ordered In2Se2.5S0.5 (Cm), uniaxial strain ∥ [010]: +1.2%; PET-OMat-S+D3(BJ) (machine-learned potential); strain energy: 0.881 meV atom⁻¹; uniaxial stress (tension positive): 0.947 GPa
InGaSSe (R3m), -1% isotropic strain within the (0001) plane; vdW-DF3-opt1; strain energy: 1.748 meV atom⁻¹; average in-plane stress (tensile positive): -1.014 GPa